tetragonal BaNb4O6 (P4/mmm, tetragonal); PBEsol+DMFT; largest lasting moment of a d shell in the paramagnet: 0.122 μB; largest instantaneous moment of a d shell: 1.544 μB; mass enhancement of the quasiparticles: 1.139